Simulation summary

crystal	system	method	remark	most stable charge state over the full Si bandgap [e]
SiO2 on (001)-oriented Si	Si dangling bond (backed by three Si, a model of the Pb1 centre) with added F near the interface, 0.7 Å on the silicon side of interface no. 2	HISS	one site in one model; shallow levels aren't counted; a lower structure may be missing	0.00
H interstitial near the Si(001) interface with Si3N4	d = 0.2 Å into Si from interface 2, N-bonded (1) for q = +1, Si-bonded (1) for q = -1	HSE06 hybrid DFT	one site in one model; shallow levels aren't counted; its depth differs with its charge	1